r²SCAN predicts that vanadium substituting for titanium (site 1 of 2) in WTi3O8 in Cmmm (1 in 6) has a density of states within about 0.4 eV of the Fermi level of 0.344 states/eV per atom, a spin polarisation near the Fermi level of 57.53 %, a net spin moment of the cell of 4.773 μB and a largest spin moment on one atom of 1.592 μB.